{"formula": "monoclinic HfO2(001) between TaN(001) electrodes", "case": "Hf atom (bonded to 6 O at 2.01 to 2.30 Å; 3.1 Å into the monoclinic HfO2(001) from the electrode's outer plane) in a stack", "xc": "LAK ΔSCF on r2SCAN geometries", "remark": "atoms' shifts narrowly missed their lab check; one small model of the interface; the stack has a lower, rebuilt form; a final state screened by an electron from the metal, up to 1 eV under the poorly screened one; the oxide's binding energies are probably too high", "difference of the Hf 4f binding energy from that of gaseous HfF4 (the solid's counted from the Fermi level, and the gas's from the vacuum level) [eV]": -8.23}
{"formula": "free-standing (101) slab of polar orthorhombic (Pca21) ZrO2 with 5 cation layers", "case": "uncapped clean surfaces, c-axis polar, sides named for the polarization inherited from the bulk on cutting", "xc": "HSE06 on r2SCAN+rVV10 geometries", "remark": "not checked against measurements; the film left that phase as it relaxed, and what it became depends on the search", "excess energy per surface area (mean of both faces, relative to the crystal) [J/m²]": 1.575, "energy relative to the bulk monoclinic (P21/c) phase [meV per cation]": 791.8, "vacuum level at the polarization's positive face minus that at its negative face [eV]": 0.00}
{"formula": "monoclinic P21/c Hf0.5Zr0.5O2 with 6.25% cation-site Gd doping and 1.56% of O sites vacant for charge compensation", "case": "zero stress, one Hf15Zr15Gd2O63 special quasirandom structure (SQS)", "xc": "DFT-HSE06", "remark": "not checked against measurements; 4f levels left out", "theoretical band gap (counting any defect levels) [eV]": 5.39}
{"formula": "dissociative electron attachment to gas-phase TeOCl yielding Cl⁻ and TeO", "xc": "B2GP-PLYP-D3(BJ)//ωB97X-D3(BJ)", "remark": "not checked against measurements", "thermochemical threshold energy at 0 K [eV]": -1.11}